Calculated properties

We ran r2SCAN meta-GGA on an O atom (bonded to 1 Ga and 2 Zn at 1.88 to 2.02 Å) in a-InGaZnO₄ (cooling rate 3 K/ps) (defect-free, melt-quenched sample 7) (remark: such values missed their lab check; a learned potential made the glass) and found that its NQCC C_Q for ¹⁷O is -4.30 MHz and its EFG asymmetry parameter η is 0.48.
We ran r2SCAN meta-GGA on an O atom (bonded to 3 Ga; 3.43 Å from the defect) at an O vacancy holding two H (charge 0; as two H on metals; the missing O was bonded to 1 In and 3 Ga; nearest metals Ga at 2.1 Å, Ga at 2.1 Å, In at 2.3 Å, Ga at 2.8 Å and In at 3.5 Å) in a-InGaO (In:Ga = 1:5) (remark: such values missed their lab check; a learned potential made the glass) and found that its NQCC C_Q for ¹⁷O is 4.40 MHz and its EFG asymmetry parameter η is 0.32.
We ran HSE06 on r2SCAN geometries on an O atom (neighbours In at 2.08 Å (which has 5 O), In at 2.11 Å (4 O), In at 2.15 Å (5 O); 2.4 Å from the defect) at an O vacancy (charge 0; the missing O was bonded to 4 In; nearest metals In at 1.7 Å, In at 2.1 Å, In at 2.2 Å, In at 2.4 Å and Ga at 3.4 Å) in amorphous 3:1:2 indium-gallium-zinc oxide (remark: such values missed their lab check; a learned potential made the glass; includes a lasting rearrangement of the glass) and found that its NQCC C_Q for ¹⁷O is 4.54 MHz and its EFG asymmetry parameter η is 0.13.
We ran HSE06 on r2SCAN geometries on an O atom (bonded to 2 In, 1 Ga and 1 Zn; 2.97 Å from the defect) at an O vacancy (charge 0; the missing O was bonded to 1 In, 1 Ga and 2 Zn; nearest metals In at 1.5 Å, Zn at 2.2 Å, Zn at 2.3 Å, Ga at 2.7 Å and Zn at 3.5 Å) in amorphous 1:1:2 indium-gallium-zinc oxide (remark: such values missed their lab check; a learned potential made the glass) and found that its NQCC C_Q for ¹⁷O is -4.21 MHz.
We ran LAK on r2SCAN geometries on an O atom (bonded to 3 In at 2.03 to 2.09 Å) in a-InZnO (In:Zn = 5:1) (defect-free, melt-quenched sample 1) (remark: such values missed their lab check; a learned potential made the glass) and found that its NQCC C_Q for ¹⁷O is 4.78 MHz.
We ran LAK on r2SCAN geometries on an O atom (bonded to 3 In and 1 Zn; 2.71 Å from the defect) at interstitial H (charge -1; as H on metal; nearest metals In at 1.9 Å, In at 2.0 Å, In at 2.2 Å, Zn at 2.9 Å and Ga at 3.2 Å) in amorphous 2:2:1 indium-gallium-zinc oxide (remark: such values missed their lab check; a learned potential made the glass; usually not the lowest form at this charge) and found that its NQCC C_Q for ¹⁷O is -2.27 MHz.
When an O atom (bonded to 1 In, 1 Ga and 2 Zn; 3.39 Å from the defect) at an O vacancy holding two H (charge 0; as two H on metals; the missing O was bonded to 1 In, 2 Ga and 1 Zn; nearest metals Zn at 1.9 Å, Ga at 2.0 Å, In at 2.2 Å, Ga at 3.0 Å and Ga at 3.2 Å) in amorphous 1:2:1 indium-gallium-zinc oxide is calculated with r2SCAN meta-GGA (remark: such values missed their lab check; a learned potential made the glass; includes a lasting rearrangement of the glass), the NQCC C_Q for ¹⁷O is 3.50 MHz and the EFG asymmetry parameter η is 0.14.
We ran LAK on r2SCAN geometries on an O atom (bonded to 1 In and 2 Ga at 1.85 to 2.08 Å) in amorphous In-Ga oxide (In:Ga = 1:2) (defect-free, quenched sample 2) (remark: such values missed their lab check; a learned potential made the glass) and found that its NQCC C_Q for ¹⁷O is 4.89 MHz.
When an O atom (bonded to 2 In and 2 Zn; 3.95 Å from the defect) at interstitial H (charge -1; as a hydroxyl; nearest metals Ga at 2.4 Å, Ga at 2.5 Å, In at 2.6 Å, Zn at 3.0 Å and In at 3.1 Å) in amorphous 5:1:3 indium-gallium-zinc oxide is calculated with HSE06 on r2SCAN geometries (remark: such values missed their lab check; a learned potential made the glass; it may ionize in a larger cell; metals trap two of the electrons, and in HSE06 such forms are almost never as stable as charge +1; includes a lasting rearrangement of the glass), the NQCC C_Q for ¹⁷O is -2.56 MHz.
We ran r2SCAN meta-GGA on an O atom (bonded to 1 In, 1 Ga and 1 Zn at 1.79 to 2.11 Å) in amorphous 1:1:4 indium-gallium-zinc oxide (defect-free, melt-quenched sample 1) (remark: such values missed their lab check; a learned potential made the glass) and found that its NQCC C_Q for ¹⁷O is -4.71 MHz and its EFG asymmetry parameter η is 0.81.
We ran LAK on r2SCAN geometries on an O atom (bonded to 2 In and 1 Ga; 2.89 Å from the defect) at interstitial H (charge +1; as a hydroxyl; nearest metals Zn at 2.4 Å, Zn at 2.5 Å, In at 2.8 Å, Ga at 3.0 Å and In at 3.1 Å) in amorphous In-Ga-Zn oxide (In:Ga:Zn = 2:1:2) (remark: such values missed their lab check; a learned potential made the glass) and found that its NQCC C_Q for ¹⁷O is 4.90 MHz.
When an O atom (bonded to 2 In and 1 Zn; 2.56 Å from the defect) at interstitial H (charge +1; as a hydroxyl; nearest metals Zn at 2.3 Å, In at 2.5 Å, Zn at 2.7 Å, Zn at 2.7 Å and Zn at 2.8 Å) in a-InZnO (In:Zn = 1:3) is calculated with LAK on r2SCAN geometries (remark: such values missed their lab check; a learned potential made the glass; includes a lasting rearrangement of the glass), the NQCC C_Q for ¹⁷O is 3.67 MHz.